Computed values

Ba2TiPbO6 (space group Fm-3m, No. 225) by MACE-MPA-0+D3(BJ) (machine-learned potential) → polycrystalline shear modulus in the Voigt-Reuss-Hill approximation 76.96 GPa, aggregate Young's modulus Y (VRH) 194.3 GPa, elastic stiffness c11 241.5 GPa, elastic stiffness c12 83.51 GPa, elastic stiffness c44 75.64 GPa
Mg4ZnSe5 (space group C2/m, No. 12) by MACE-MPA-0 (machine-learned potential) → polycrystalline shear modulus in the Voigt-Reuss-Hill approximation 39.50 GPa, aggregate Young's modulus Y (VRH) 98.09 GPa, polycrystalline Poisson's ratio ν (Hill average) 0.241, longitudinal wave velocity of the polycrystalline aggregate 5.071 km s⁻¹, transverse acoustic velocity v_T in polycrystalline form 2.960 km s⁻¹, Θ_D (elastic) 356.9 K
LiAuTe (space group Fddd, No. 70) by PET-OMAD-S (machine-learned potential) → polycrystalline shear modulus in the Voigt-Reuss-Hill approximation 5.66 GPa, aggregate Young's modulus Y (VRH) 15.83 GPa
SiGe (space group P21, No. 4) by GFN1-xTB (tight binding) → polycrystalline shear modulus in the Voigt-Reuss-Hill approximation 38.38 GPa, aggregate Young's modulus Y (VRH) 94.96 GPa, polycrystalline Poisson's ratio ν (Hill average) 0.237, estimated Vickers hardness (empirical correlation) 5.796 GPa, longitudinal wave velocity of the polycrystalline aggregate 5.319 km s⁻¹, transverse acoustic velocity v_T in polycrystalline form 3.123 km s⁻¹